Pd2Au6Al [C2/m], (100) face, 7.0 Å thick
functional: DFT-r2SCAN
WF: 4.95 eV

HfWN [P3m1], (11-20) surface, 4.7 Å film
functional: DFT-HSE06
WF: 3.03 eV

Nb8W [I4/mmm], (110) face, 13.8 Å thick
functional: DFT-r2SCAN
WF: 4.57 eV

YTi2Ga2 [I4/mmm], (100) face, 4.0 Å thick
functional: DFT-PBEsol
WF: 3.85 eV

Ta5WMo4 [P4/mmm], (110) face, 4.5 Å thick
functional: HISS
WF: 4.72 eV

YPt2Ge [Pnma], (110) face, 7.6 Å thick
functional: MS-PBEl
WF: 4.12 eV

PdZn3 [I4/mmm], (100) face, 9.4 Å thick
functional: SG4
WF: 4.30 eV

LaRhPdSbAs [P4/nmm], (100) surface, 8.9 Å film
functional: DFT-PBEsol
WF: 4.15 eV

PdAu2Sn4 [C2/m], (010) face, 8.3 Å thick
functional: vdW-DF3-opt2
WF: 4.60 eV

kotulskite (PdTe) [P63/mmc], (11-20) surface, 12.5 Å film
functional: vdW-DF3-opt1
WF: 4.90 eV

HfAuIn [I4/mmm], (110) surface, 4.8 Å film
functional: r2SCAN+SOC
WF: 4.27 eV

YHfSb [P4/nmm], (100) face, 8.5 Å thick
functional: TM
WF: 3.79 eV